Computed values

Task: estimate the transition-state theory with Eckart tunneling on PBE0-D3(BJ)//ωB97X-D3(BJ) result for the silylation reaction SiH2Cl2 + Rh(acac)(cod) → Hacac + Rh(SiHCl2)(cod) in the gas phase (Hacac: acetylacetone (enol), acac: acetylacetonate, cod: 1,5-cyclooctadiene) (remark: not checked against measurements).
Answer: log10 of the rate constant in cm³ molecule⁻¹ s⁻¹ (100 °C, high-pressure limit) -23.1, log10 of the rate constant in cm³ molecule⁻¹ s⁻¹ (200 °C, high-pressure limit) -21.3, log10 of the rate constant in cm³ molecule⁻¹ s⁻¹ (300 °C, high-pressure limit) -20.2 and log10 of the rate constant in cm³ molecule⁻¹ s⁻¹ (400 °C, high-pressure limit) -19.3

Task: estimate the rev-vdW-DF2 result for the reaction Ru(CH2CHCHCH2)(PhEt)* → Ru(CH2CHCHCH2)* + PhEt* on Ru(0001) precovered with 7.5 CO per nm² (1.59 nm² cell, PhEt: ethylbenzene).
Answer: Ru-C distance in the transition state (breaking bond) 2.57 Å, magnitude of the transition state's imaginary frequency (rigid slab) 98 cm-1, net Bader charge on the adsorbate in the transition state 0.61 e and zero-point correction to the forward barrier 0.01 eV